According to PBEsol ΔSCF on r2SCAN+rVV10 geometries, a Cl atom (bonded to Mo, and to Ti of the surface; one of 2 alike) of intact adsorbed MoO2Cl2 on bare, unpassivated (001) surface of the C54 polymorph of TiSi$_2$ (coverage 0.64 per nm²) (remark: its lab check passed, but had no case like this; the thin slab distorts; the surface is metastable, as it has a lower form; partly dissociated, with a bond stretched by over 18%; at best metastable, as a reacted form is lower) has a core-level Cl 2p3/2 binding energy (from the Fermi level, calibrated to one measured line) of 198.69 eV.

According to RPBE ΔSCF on r2SCAN+rVV10 geometries, a Cl atom (bonded to 3 Co of the surface; one of 2 alike) of the adsorbed product of the step MoCl4* → MoCl3* + Cl* (earlier: MoCl5 dissociates at its bond to Cl) on clean Co(0001) (coverage 1.19 per nm²) (remark: its lab check passed, but had no case like this; the product may have lower forms) has a core-level Cl 2p3/2 binding energy (from the Fermi level, calibrated to one measured line) of 198.60 eV.

At the r2SCAN ΔSCF on r2SCAN+rVV10 geometries level, a Cl atom (in Cl3Ge; bonded to Ge) of reacted GeCl4 (split into Cl3Ge (on Al and Ni) and Cl (on Al and Ni)) on bare NiAl(110) (coverage 1.08 per nm²) (remark: its lab check passed, but had no case like this; other products may be lower) shows a core-level Cl 2p3/2 binding energy (from the Fermi level, calibrated to one measured line) of 198.69 eV.

According to r2SCAN ΔSCF on r2SCAN+rVV10 geometries, a Cl atom (bonded to 3 Ru of the surface) of reacted HfCp2Cl2 (split into C10H10ClHf (on Ru) and Cl (on Ru)) on bare Ru(0001) (coverage 0.99 per nm²) (remark: its lab check passed, but had no case like this; other products may be lower) has a core-level Cl 2p3/2 binding energy (from the Fermi level, calibrated to one measured line) of 198.98 eV.

At the PBEsol ΔSCF on r2SCAN+rVV10 geometries level, a Cl atom (bonded to Ti; Cl-Ti 2.22 Å) of intact adsorbed TiCl4 on bare CoSi2(111), ending in a Si-Co-Si trilayer (coverage 0.91 per nm²) (remark: its lab check passed, but had no case like this; at best metastable, as a reacted form is lower) shows a core-level Cl 2p3/2 binding energy (from the Fermi level, calibrated to one measured line) of 198.25 eV.

According to r2SCAN ΔSCF on r2SCAN+rVV10 geometries, a Cl atom (in ClH2HfO2; bonded to Hf; accepting an H bond from O) of the adsorbed product of the step O-HfCl2(OH)* + H2O → O-HfCl(OH)2* + HCl (earlier: HfCl4 binds at O-H and loses Cl as HCl, then H2O replaces the grafted group's Cl with OH, releasing HCl) on α-cristobalite SiO2(101) with 4.9 single silanols per nm² (coverage 0.61 per nm²) (remark: its lab check passed, but had no case like this; the product may have lower forms) has a core-level Cl 2p3/2 binding energy (from the vacuum level of the adsorbate-free surface, calibrated to one measured line) of 204.93 eV.

At the HSE06 ΔSCF on r2SCAN+rVV10 geometries level, a Cl atom (bonded to In of the surface; accepting an H bond from O) of reacted SiMe3Cl (split into C3H9Si (on O) and Cl (on In)) on amorphous InGaZnO$_4$ with 6.9 OH groups/nm² (coverage 0.86 per nm²) (remark: its lab check passed, but had no case like this; one small patch, and a learned potential made the glass; the surface is metastable, as it has a lower form; other products may be lower) shows a core-level Cl 2p3/2 binding energy (from the vacuum level of the adsorbate-free surface, calibrated to one measured line) of 203.61 eV.

At the PBEsol ΔSCF on r2SCAN+rVV10 geometries level, a Cl atom (bonded to Si) of gaseous chlorosilane (SiH3Cl) (isolated molecule) shows a core-level Cl 2p3/2 binding energy (from the vacuum level, calibrated to one measured line) of 206.28 eV and a core-level Cl 2p3/2 binding-energy shift (relative to Cl bonded to H in gaseous HCl) of -1.11 eV.